Simulation summary

PBEsol+DMFT run on VHf6CN6 (I4/mmm) finished: maximum long-time d-shell magnetic moment in the paramagnetic phase = 0.600 Bohr magnetons, largest instantaneous d-shell magnetic moment = 1.866 Bohr magnetons
PBEsol+DMFT run on AlN (F-43m), cobalt substitutional on aluminum (CoAl), 6.25% Co finished: maximum long-time d-shell magnetic moment in the paramagnetic phase = 3.585 Bohr magnetons, largest instantaneous d-shell magnetic moment = 3.638 Bohr magnetons
PBEsol+DMFT run on CrP(100) surface (I41md), 10.5 Å film finished: maximum long-time d-shell magnetic moment in the paramagnetic phase = 3.669 Bohr magnetons, largest instantaneous d-shell magnetic moment = 3.870 Bohr magnetons
PBEsol+DMFT run on AlCoIrMg(110) surface (F-43m), 12.6 Å film finished: maximum long-time d-shell magnetic moment in the paramagnetic phase = 1.050 Bohr magnetons, largest instantaneous d-shell magnetic moment = 1.544 Bohr magnetons, effective mass enhancement = 2.672
PBEsol+DMFT run on InNbZr2 (P4/mmm) finished: maximum long-time d-shell magnetic moment in the paramagnetic phase = 0.183 Bohr magnetons, largest instantaneous d-shell magnetic moment = 1.746 Bohr magnetons, effective mass enhancement = 1.069
PBEsol+DMFT run on MgVI4 (P2/m) finished: maximum long-time d-shell magnetic moment in the paramagnetic phase = 3.020 Bohr magnetons, largest instantaneous d-shell magnetic moment = 3.109 Bohr magnetons
PBEsol+DMFT run on CrInCs2I6 (Fm-3m) (remark: not the ground state) finished: maximum long-time d-shell magnetic moment in the paramagnetic phase = 3.716 Bohr magnetons, largest instantaneous d-shell magnetic moment = 3.873 Bohr magnetons
PBEsol+DMFT run on Pd3Co (C2/m) finished: maximum long-time d-shell magnetic moment in the paramagnetic phase = 1.838 Bohr magnetons, largest instantaneous d-shell magnetic moment = 2.040 Bohr magnetons, effective mass enhancement = 3.254